{"formula": "Co", "sg": "Fm3̄m", "case": "in tension along [100], other stresses relaxed", "xc": "DFT (PBEsol)", "remark": "past the first instability in PBEsol", "volume strain εV in tension at ε = 45% [%]": 25.1, "volume strain εV in tension at ε = 47.5% [%]": 26.9}
{"formula": "CHC on Si-precovered (14.4 Si/nm²) Ru/Si-terminated CsCl-type RuSi(110)", "case": "0.97 nm² cell", "xc": "rev-vdW-DF2", "remark": "this method missed its lab check on clean surfaces; an adsorbed state may be short-lived", "formation energy (reference species: CH₄(g), H₂(g)) [eV]": 3.07, "ΔE_ads relative to the clean surface (positive = weaker adsorption) [eV]": -0.17}
{"formula": "clean Cu(111)", "case": "O atom (in C10H14CuO4; bonded to C, and to Cu of the surface; one of 2 alike) of the adsorbed product of the step Cu(acac)2 → Cu(acac)* + acac*, coverage 1.14 per nm²", "xc": "RPBE ΔSCF on r2SCAN+rVV10 geometries", "remark": "not checked against measurements; the product may have lower forms", "EB(O 1s) + Φ(adsorbate-free surface) − EB(O 1s of O bonded to 2 H in gas-phase H₂O) [eV]": -4.47}
{"formula": "gas-phase ion-pair formation e⁻ + MgCpPh → MgCp⁺ + Ph⁻ + e⁻", "xc": "B2GP-PLYP-D3(BJ)//ωB97X-D3(BJ)", "remark": "not checked against measurements", "0 K thermochemical threshold energy [eV]": 8.72}
{"formula": "clean Mo(110)", "case": "Cl atom (in Cl2W; bonded to W, and to 3 Mo of the surface) of reacted WCl6 (split into Cl2W (on Mo) and 4 × Cl (on Mo)), coverage 0.89 per nm²", "xc": "RPBE ΔSCF on r2SCAN+rVV10 geometries", "remark": "not checked against measurements; other products may be lower", "ΔBE(Cl 2p3/2) vs. Cl bonded to W in WCl₆(g) (adsorbate-free surface work function Φ added) [eV]": -1.30}
{"formula": "rearranged amorphous Si₃N₄ with F and NH", "case": "recoil ejection of Si from the surface, kick along the outward normal to the Si atom, which has 4 Si-N bonds to the surface and lies 1.73 Å below the highest atom, 1.16 nm² cell at 0 K", "xc": "r2SCAN molecular dynamics", "remark": "not checked against measurements; a learned potential made the glass", "outward E_kin of Si after escape (estimate for 18.44 eV recoil) [eV]": 0.15, "outward E_kin of Si after escape (estimate for 19.45 eV recoil) [eV]": 1.13, "outward E_kin of Si after escape (estimate for 21.12 eV recoil) [eV]": 2.82}
{"formula": "clean GaAs(001)-c(4×4)β", "case": "reaction NH2N(CH3)2(g) → NH2* + N(CH3)2* (dissociative adsorption) at the two atoms of one dimer (bare As and bare As), the dimer is the middle one of its block, 1.28 nm² cell", "xc": "RPBE//r2SCAN+rVV10", "remark": "not checked against measurements; other bonds change too", "overall reaction energy, from the separated reactants to the product [eV]": 0.84}
{"formula": "P-4m2 phase of InAlP₂ in which zinc substitutes for 12.5% of the indium atoms (1.4×10²¹ dopants per cm³)", "case": "ordered alloy, periodic array of neutral dopants, at the undoped r2SCAN lattice, no spin-orbit coupling", "xc": "LAK on r2SCAN geometries", "remark": "the same calculation in HSE06 missed its lab check", "optical (conductivity) effective mass of holes [m₀]": 0.735, "Drude plasma frequency [eV]": 1.60}
{"formula": "amorphous InGaZnO_x (In/Ga/Zn molar ratio 3/1/1)", "case": "In atom (bonded to 6 O; 3.51 Å from the defect) at an O vacancy (charge +2; the missing O was bonded to 2 In and 1 Ga; nearest metals Ga at 2.1 Å, In at 2.2 Å, In at 2.3 Å, In at 3.1 Å and Zn at 3.4 Å)", "xc": "HSE06 on r2SCAN geometries", "remark": "such values missed their lab check, which had only other elements; a learned potential made the glass", "indium-115 quadrupolar coupling C_Q [MHz]": -309}
{"formula": "monoclinic ZrO₂", "case": "O-Ti pair (Oᵢ–Ti_{Zr}), charge -1, spin 1/2, about C1 symmetry, nucleus: O with 3 Zr at 2.05 to 2.18 Å, 2.53 Å from the atom with the most spin", "xc": "DD-PBE0 on HSE06 geometries", "remark": "this charge is never the stable one", "¹⁷O A_iso [MHz]": -7.32, "A_dip(¹⁷O) (A∥ = A_iso + 2A_dip) [MHz]": -5.97, "net spin within the atom's Voronoi cell [electrons]": 0.033}
{"formula": "V_As with 2 H added near the interface of Al₂O₃ on Ga-terminated GaAs(001)", "case": "1.7 Å into the GaAs from interface 1, the upper cation-terminated (001) face of GaAs against Al2O3", "xc": "HISS", "remark": "one site in one model; the defect moves or rebonds away from this site; includes a wider rearrangement of the stack; a lower state of another sort isn't counted; not checked against measurements", "total binding energy with respect to 2 isolated H atoms (positive = stable), with the charge state held at +1 [eV]": 5.44, "Eb(2 H), free-atom reference, positive if bound, EF at EV(GaAs) [eV]": 5.44, "binding energy vs. 2 free H atoms (bound if > 0), Fermi energy at the centre of the GaAs gap [eV]": 5.94}
{"formula": "In on Hf's site near the interface of amorphous HfO2 on amorphous InGa3Zn2O8", "case": "1.4 Å into the amorphous HfO2 from interface 2, at a site bonded to 6 O", "xc": "hybrid DFT (HSE06)", "remark": "one site in one model; involves a charge at which the stack's own anions bond to each other; not converged with the cell's size; this method missed its lab check", "ε(+1/-1) − E_VBM, a-InGa₃Zn₂O₈ [eV]": 1.18, "Ec − E(+1/-1), amorphous InGa₃Zn₂O₈ [eV]": 1.68, "ε(+1/-1) − E_VBM, a-HfO₂ [eV]": 1.11, "Ec − E(+1/-1), amorphous HfO₂ [eV]": 4.45}